Formula & System & Method & Remark & net Co loading per cycle at T = 400 °C [atoms/nm²] \\
\hline
thermal (non-plasma) ALD of Co onto Co(0001) with sequential Co(tmeda)Cl$_2$ and HCOOH exposures, Co(tmeda)Cl$_2$ first & doses: 10 Pa for 2 s then 100 Pa for 10 s, with 5 s purges, tmeda: tetramethylethylenediamine & a mean-field microkinetic model on r2SCAN+rVV10//rev-vdW-DF2 (worse than guessing on published processes) & this model missed its lab check; the model has no sink for the precursor's carbon, so any that stays limits growth; self-limited growth, with solid Co3O4 favoured & 0.16 \\